DFT results

InLiSi₂O₆ clinopyroxene by derived from HSE06, and from the study of self-trapping (r2SCAN, with the carrier's self-interaction removed), with any spin-orbit correction → calculated band gap, with any spin-orbit shift, less the depth of the self-trapped hole's level 3.30 eV
hexagonal Bi₂Ge₂Te₅ (P3̄m1) by HSE → calculated least direct gap 1.09 eV
monoclinic InZnAgTe₃ (Cm) by the study of doping limits (r2SCAN+rVV10, against HSE06's band edges) → n-type doping limit below the conduction-band bottom 0.35 eV, p-type doping limit above the valence-band top -0.04 eV
Sc2Co5B4 (Fmmm), (021) surface, no spin by r²SCAN → surface energy 2.62 J/m²
SnIrSe (P21/c), (001) surface by band alignment in G0W0 (on r2SCAN's bands) (remark: about 0.5 eV less on a face of like energy) → barrier for electrons from InP by G0W0 at the most stable face 0.12 eV
CsTbZnSe3 (Cmcm), (010) surface by r²SCAN → surface energy 0.24 J/m²
BiGeTe3 (P-31m), neutral Bi vacancy, Bi-rich by r2SCAN+rVV10 → defect formation energy 2.25 eV
NaSrYWO6 (P21) by r²SCAN → shear modulus 61 GPa, Young's modulus 157 GPa